At the r2SCAN+rVV10 level, NiVTe₅ [No. 63] shows a N(E_F) of 0.32 per eV per atom.
At the DFT-r2SCAN level, Cs₂TlScF₆ [No. 225] shows an average volume of cesium atoms by Bader partitioning of 36.1 Å3, an average volume of thallium atoms by Bader partitioning of 27.0 Å3, an average volume of scandium atoms by Bader partitioning of 8.0 Å3 and an average volume of fluorine atoms by Bader partitioning of 16.4 Å3.